First-principles data

| compound | symmetry | case | functional | calculated min. direct gap [eV] |
|---|---|---|---|---|
| Si2C3 | I-4m2 | -1.2% axial strain in the [001] direction | DFT-LDA | 1.491 |
| Mg2Cd4ZnS7 | R-3m | (0001)-plane biaxial strain: -2% | DFT (PBE) | 0.560 |